Simulation summary

compound & symmetry & theory & colour CIELAB (L*) & colour CIELAB (a*) & colour CIELAB (b*) & colour CIELAB (C*) \\
\hline
Cu₂Si & Immm, no. 71 & DFT (r2SCAN) & 85 & -4 & 3 & 5 \\
CaZrFe4Si4 & P4/mmm & DFT (r2SCAN) & 74 & 2 & 6 & 6 \\
Mg₅HfRh₆ & Cmmm, no. 65 & DFT (r2SCAN) & 78 & -1 & 3 & 3 \\
La2MgAl & Fm-3m & DFT (r2SCAN) & 81 & 2 & -5 & 5 \\
La₅NSe₄ & I4/mmm, no. 139 & r²SCAN+rVV10 & 42 & 19 & -6 & 19 \\
CaPtBr₅ & C2/c, no. 15 & r²SCAN+rVV10 & 60 & 3 & 11 & 11 \\
Ti2Ni2Pd2InAl & P-4m2 & DFT (r2SCAN) & 75 & 1 & -2 & 2 \\
ZrNb₂Ge₂ & P4/mbm, no. 127 & DFT (r2SCAN) & 77 & 2 & 3 & 3 \\
Sr₂BiO₄ & Pbam, no. 55 & DFT (r2SCAN) & 48 & -5 & -2 & 6 \\
EuScAs & I4/mmm & DFT (r2SCAN) & 63 & 4 & -9 & 10 \\
Mg₂In₃Bi₂ & C2/m, no. 12 & r²SCAN+rVV10 & 88 & -1 & -3 & 3 \\
La2Ir3AgSn4 & P-4m2 & DFT (r2SCAN) & 73 & 2 & 5 & 5 \\
NdPtSi & I41md & DFT (r2SCAN) & 75 & 1 & 16 & 16 \\
Mg2Pt6B & P4/mmm & DFT (r2SCAN) & 87 & -2 & 6 & 6 \\
Sr₂Zn₆Ge₃ & P6̄2m, no. 189 & DFT (r2SCAN) & 77 & -1 & -5 & 5 \\
Ti₂MnCu & P4/mmm, no. 123 & DFT (r2SCAN) & 77 & 2 & -4 & 5 \\
Hf3Ru2Pt & P4/mmm & DFT (r2SCAN) & 73 & 5 & 5 & 7 \\
ordered Ga₀.₇Al₀.₃ & P1̄, no. 2 & DFT (r2SCAN) & 95 & 0.00 & 0.00 & 0.00 \\
hexagonal Ta₂N & P3̄1m, no. 162 & DFT (r2SCAN) & 77 & -1 & 4 & 4 \\
ScZrCu₂ & P4/mmm, no. 123 & DFT (r2SCAN) & 73 & 0.00 & 12 & 12 \\
BaLaGa & P4/nmm, no. 129 & DFT (r2SCAN) & 77 & 1 & -9 & 9 \\
Ca₂Zn₃Al₆ & P6̄2m, no. 189 & DFT (r2SCAN) & 83 & 0.00 & -4 & 4 \\
Au₅In₃ & Cmcm, no. 63 & DFT (r2SCAN) & 91 & 0.00 & 1 & 1 \\
Y₂PdN₂ & I4/mmm, no. 139 & DFT (r2SCAN) & 67 & 2 & 18 & 18 \\
Hf₅Ge₃P & P6₃/mcm, no. 193 & DFT (r2SCAN) & 77 & -4 & 3 & 5 \\
Zr₃InCN & P3̄m1, no. 164 & DFT (r2SCAN) & 78 & 0.00 & 3 & 3 \\
BaLaRh4 & F-43m & DFT (r2SCAN) & 79 & 5 & 7 & 9 \\
VFeCoGe & F-43m & DFT (r2SCAN) & 84 & -2 & 2 & 3 \\
Ca₂Pd₃ZnGa₄ & P4̄m2, no. 115 & DFT (r2SCAN) & 87 & 2 & 6 & 6 \\
HfAuSi & Pnma, no. 62 & DFT (r2SCAN) & 76 & 1 & 3 & 3 \\
Nb5S2 & I4/mmm & r²SCAN+rVV10 & 80 & 0.00 & 5 & 5 \\
ordered Ba₂Mg₀.₅Zn₀.₅ & P4/mmm, no. 123 & DFT (r2SCAN) & 75 & 4 & 6 & 7 \\